Computed values

Task: estimate the ωB97M-V/SMD//B3LYP-D4 with no outer waters result for [CeCl(H2O)7]3+ in water (square antiprismatic, singlet).
Answer: bond order between cerium and chlorine from Wiberg analysis 1.13, smallest Ce–O(water) Wiberg bond index (WBI) 0.43 and Ce–H₂O Wiberg bond order (highest value) 0.47